Task: estimate the rev-vdW-DF2 result for Ir(acac)(CO)2 adsorbed on Ir(211) precovered with 7.7 O per nm² (1.82 nm² cell, acac: acetylacetonate) (remark: an adsorbed state may be short-lived; it may split as it lands).
Answer: shortest bond from adsorbate Ir to surface Ir 2.65 Å, shortest bond from adsorbate O to surface Ir 2.10 Å, shortest bond from adsorbate C to surface Ir 1.99 Å, longest C-C bond length within the adsorbate 1.50 Å, longest C-O bond length within the adsorbate 1.27 Å and Ir-O bond length within the adsorbate 2.14 Å